Simulation summary

According to HISS, Co on Ti's site in tetragonal SrTiO3 [I4/mcm] (net spin 1 μB at charge 0 and 2 μB at charge -1, in a metastable form at charge -1) (remark: the spin is unsure; a lower electronic state was found; depends on the cell's size; may include a distortion of the host itself; such values missed their lab check) has a vertical emission energy for radiative capture of an electron by the defect in charge state 0 of 1.32 eV, a vertical optical ionization energy, electron to the conduction band, initial charge state -1 of 3.97 eV, a vertical luminescence energy for valence-band hole capture, initial defect charge -1 of 0.09 eV and a Franck-Condon photoionization energy for hole release from charge 0 of 2.74 eV.
According to DD-PBE0 on HSE06 geometries, a calcium-on-silicon substitution in 4H-SiC (4H polytype, charge +1, spin 3/2, on the quasi-cubic site of Si, about Cs symmetry, nucleus: C with 4 Si at 1.87 to 1.90 Å, 2.79 Å from the atom with the most spin, mean of 3 alike) (remark: a state with opposed spins is lower; the ground state is unsure) has a ¹³C isotropic hyperfine parameter a_iso of 4.84 MHz, an anisotropic ¹³C HFC A_aniso (A∥ = A_iso + 2A_aniso) of 2.02 MHz and an integrated spin magnetization in the atom's Voronoi volume of 0.054 electrons.
At the DD-PBE0 on HSE06 geometries level, a hafnium-on-aluminum substitution adjacent to a calcium-on-aluminum substitution in AlN (charge -1, spin 1/2, about C1 symmetry, nucleus: Hf with 5 N at 2.01 to 2.89 Å, part of the defect and with the most spin) (remark: hardly checked against measurements for such a metal; the orbital term is left out, and may be large; the isotropic part lacks core polarization) shows a ¹⁷⁷Hf Fermi contact hyperfine interaction of 127 MHz and a dipolar ¹⁷⁷Hf hyperfine coupling constant T (A∥ = a_iso + 2T) of 21.2 MHz.
At the RPBE//rev-vdW-DF2 level, the reaction Si3H8* → SiH3SiH2SiH2* + H* on Si-terminated CoSi2(111) precovered with 3.6 CO per nm² (1.12 nm² cell) (remark: the clean surface's value is doubtful; it binds differently on the clean surface) shows a TS energy shift, covered minus clean surface, gas-referenced of 0.61 eV.
According to r2SCAN+rVV10, the band of the wag of SiH2 bonded to Ge and Si (one mode per cell) at the reacting site after the step Si2H6(g) → Si2H5* + H* (at neighbouring atoms of two dimers in one row (bare Si and bare Ge)) on clean, 2×1-reconstructed (001) face of silicon (2.4 nm² cell) (remark: not checked against measurements; the product may have lower forms) has an IIR per cell (E ⊥ surface) of 25 km/mol.
At the G0W0@ωB97X-D3(BJ)//ωB97X-D3(BJ) level, gaseous Hf(OMe) (name: methoxohafnium) (remark: not checked against measurements) shows an IE of occupied level 1, numbered from the top with degenerate levels merged of 5.9 eV, an IE of occupied level 2, numbered from the top with degenerate levels merged of 6.5 eV, an IE of occupied level 3, numbered from the top with degenerate levels merged of 7.1 eV, an IE of occupied level 4, numbered from the top with degenerate levels merged of 11.3 eV, an IE of occupied level 5, numbered from the top with degenerate levels merged of 15.8 eV and an IE of occupied level 6, numbered from the top with degenerate levels merged of 15.9 eV.
At the RPBE level, a Ga dangling bond back-bonded to three N atoms near the interface of SiO2 on the polar faces of GaN (0.7 Å into the GaN from interface 1, the Ga face, (0001), of GaN against SiO2, total charge 0, reaction: among the atoms of Ga-H + H2O, a step that breaks Ga-H and O-H and forms Ga-O, Ga-H and H-H) (remark: one path at one site in one model; a more direct path may be much lower; not checked against measurements) shows an ETS − [E(neutral passivated site) + E(H2O, gas)] of 0.25 eV.
According to PBEsol ΔSCF on HSE06 geometries, a Si atom (bonded to 2 O at 1.64 Å, 1 C at 1.86 Å and 1 Si at 2.53 Å; 1.5 Å from the defect's centre; 1.0 Å into the amorphous SiO2 from the interface at the C face (000-1) of 4H-SiC) at an O vacancy (charge 0; 1.5 Å into the amorphous SiO2 from the interface at the C face (000-1) of 4H-SiC) in a stack of SiO2 (nitrided) on SiC (4H polytype, polar planes) (remark: atoms' shifts narrowly missed their lab check; one small model of the interface; the frozen core made Si's shifts 12% too large in test molecules; includes this model's interface dipole) has a Si 2p XPS peak shift toward higher binding energy relative to the mean line inside defect-free 4H-SiC of 1.07 eV, an initial-state part of ΔEB(Si 2p) w.r.t. the mean EB of interior sites in 4H-SiC with the defect absent of 0.70 eV and a final-state contribution to the Si 2p core-level shift relative to the mean line inside defect-free 4H-SiC of 0.37 eV.
At the LC-ωPBE-D3(BJ)/SMD//B3LYP-D4 level, SiH2(OH)-SiH3 + OH⁻ + N(CH3)4⁺ (aqueous Si–Si cleavage, Si cluster model) (3 further explicit waters, etchant at 1 mol/L, its parts already together, associative path) (remark: this method missed its lab check) shows a Gibbs energy ΔG of the post-reactive complex relative to the reactants at infinite separation (25 °C) of -103.2 kJ/mol.
At the DFT (r2SCAN) level, O-deficient site (V_O) with added F close to the a-HfO2/a-SiO2 interface (5.5 Å into the amorphous SiO2 from interface 1) (remark: one site in one model; shallow levels aren't counted) shows a preferred charge state for a Fermi level at the valence band top of amorphous HfO2 of 1 e and a stable defect charge for the Fermi level at the bottom of the conduction band of amorphous HfO2 of -1 e.
According to HSE06 ΔSCF on r2SCAN+rVV10 geometries, a Si atom (bonded to C and 3 Cl, and to O of the surface) of intact adsorbed Si(nPr)Cl3 on OH-terminated anatase TiO2(001) (4.7 terminal OH nm⁻²) (coverage 0.78 per nm²) (remark: not checked against measurements; the real surface's full reconstruction is left out) has a core-level Si 2p3/2 binding-energy shift (relative to Si bonded to C and 3 Cl in gaseous Si(nPr)Cl3) of -0.95 eV.
According to r2SCAN molecular dynamics, the recoil ejection of Si(CH3) from the surface of α-cristobalite SiO2(101) with 4.9 Si-CH3 per nm² (kick along the outward normal to the group Si(CH3) as a whole, which has 3 Si-O bonds to the surface and whose Si lies 2.42 Å below the highest atom, 1.63 nm² cell at 0 K) (remark: not checked against measurements) has a residual outward E_trans of escaped SiO (est., E_recoil = 27.35 eV) of 0.13 eV and a residual outward E_trans of escaped SiO (est., E_recoil = 28.85 eV) of 0.54 eV.
At the hybrid DFT (HSE06) level, N on O's site in amorphous Ga-Zn oxide (Ga:Zn = 2:1) (at an O site originally bonded to Ga at 1.83 Å, Ga at 1.84 Å, Zn at 2.02 Å) (remark: a learned potential made the glass; not checked against measurements, and a related check on crystals missed; a single hole may be bound too weakly; one site in one model) shows an effective U parameter (correlation energy) of 1.21 eV.
At the rev-vdW-DF2 level, NiI adsorbate on Ni2Al3(10-11), Al-terminated (remark: this method missed its lab check) shows a formation energy relative to Ni(s), HI(g) and H2(g) of -2.54 eV.
According to r2SCAN + harmonic transition-state theory, near-interface V_O, SiO2 on Si-strained Si0.5Ge0.5(001) (0.9 Å into the Si0.5Ge0.5 from interface 1, total charge 0, reaction: Si-Si + HCl → Si-Cl + H-Si) (remark: one path at one site in one model; only H's modes are counted; no tunnelling; not checked against measurements) has a forward kinetic isotope effect, kH/kD, at 125 °C of 3.1, a forward kinetic isotope effect, kH/kD, at 400 °C of 2.1, a kinetic isotope effect on the reverse rate constant, kH/kD, at 125 °C of 2.7 and a kinetic isotope effect on the reverse rate constant, kH/kD, at 400 °C of 1.9.
According to DD-PBE0 on HSE06 geometries, an yttrium-on-zirconium substitution adjacent to a germanium-on-zirconium substitution in monoclinic ZrO2 (charge 0, spin 1/2, about C1 symmetry, nucleus: Zr with 7 O at 2.07 to 2.21 Å, 2.18 Å from the atom with the most spin) (remark: a lower, rearranged state exists; the isotropic part is numerically unsure by about 3 MHz; the isotropic part lacks core polarization) has an isotropic ⁹¹Zr HFCC of 5.82 MHz.
According to ωB97M-V/SMD//B3LYP-D4 with no outer waters, aqueous-phase [Mg(SO4)(OH)(H2O)4]− (octahedral, singlet, ligand bound by 1 sulfuryl O; ligand, in any protonation state: sulfate) has a Mg charge in Knizia's intrinsic atomic orbital scheme of 1.65 e, a Σq_IAO over the SO4 ligand of -1.75 e, an average H2O ligand charge (IAO) of -0.01 e, an OH ligand charge (IAO) of -0.84 e and an IAO partial charge of the most positively charged hydrogen atom of 0.429 e.
At the optB88-vdW//rev-vdW-DF2 level, Si2H6* dissociation into SiH3SiH2* and H* on Si-terminated Mo3Si(110) with 7.4 preadsorbed Br atoms per nm² (1.35 nm² cell) (remark: the same calculation in rev-vdW-DF2 missed its lab check on clean surfaces' barriers; the layer rearranges into a higher form than its reference, and a lower one may exist) shows a forward barrier Ea,fwd, referenced to the adsorbed reactant of 1.11 eV and an apparent activation energy relative to the gas-phase reactant of 0.70 eV.
According to hybrid DFT (HSE06), interstitial Ta in alpha-Al2O3 [R-3c] (net spin 2 μB at charge -1 and 1 μB at charge -2, in a metastable form at charge -2) (remark: one charge is never the lowest (negative U); the spin is unsure; such barriers missed their lab check, and real ones can be far lower) has a classical electron capture barrier at charge -1 from the configuration coordinate diagram of 0.00 eV and an electron capture barrier from Marcus theory (initial charge state -1) of 0.00 eV.
At the r2SCAN+rVV10 level, the band of the rock of CH3 bonded to Mg and Si (mixed with the rock of CH3 bonded to Si; the lower in wavenumber of 2 such; 2 modes per cell) at the reacting site after the step SiMe3(NMe2) → SiMe3* + NMe2* on uncovered MgO(100) (1.4 nm² cell) (remark: such values missed their lab check in r2SCAN+rVV10; the product may have lower forms) shows an intensity-weighted band centre (harmonic) of 697 cm-1.
According to binary-encounter-Bethe (BEB) theory on G0W0 levels//ωB97X-D3(BJ), gaseous MoCl3Br (name: bromotrichloromolybdenum) (remark: not checked against measurements) has a total electron ionization cross section at 10 eV of 0.114 Å², a total electron ionization cross section at 12 eV of 0.528 Å², a total electron ionization cross section at 15 eV of 3.09 Å², a total electron ionization cross section at 20 eV of 8.00 Å², a total electron ionization cross section at 30 eV of 14.0 Å² and a total electron ionization cross section at 50 eV of 18.5 Å².
According to ωB97X-D3(BJ), the protonolysis reaction SiH2IOCH3(g) + CH3OH(g) → SiH2(OCH3)2(g) + HI(g) has a length of the newly formed Si–O bond in the first product of 1.64 Å, a Mayer's bond order for the new silicon-oxygen bond in the first-listed product of 1.16, a Hirshfeld atomic charge of silicon in product 1 of 0.44 e, a r(H–I) for the bond formed in the second product of 1.61 Å and a H–I Mayer bond order in the second product (new bond) of 0.99.
According to ωB97X-D3(BJ), the saddle point for the gas-phase BH2CH3 + H2 → BH3 + CH4 protonolysis reaction (singlet path) has a r(H–C) for the bond being formed of 1.44 Å and a BO_Mayer(H–C) of the forming bond of 0.32.
At the r2SCAN ΔSCF on r2SCAN+rVV10 geometries level, a surface Ga atom (bonded to 3 N, and to N of the adsorbate; level with the adsorbate-free surface's top heavy atom; Ga-N 1.92 to 1.96 Å, Ga-adsorbate N 1.96 Å) beside intact adsorbed Ti(NMe2)4 on bare GaN(10-10) (coverage 1.01 per nm²) (remark: its lab check passed, but had no case like this; partly dissociated, with a bond stretched by over 18%; its calibration, in a metal, may not carry over) shows a Ga 2p3/2 binding energy (referenced to the vacuum level of the adsorbate-free surface, calibrated to one measured line) of 1121.96 eV.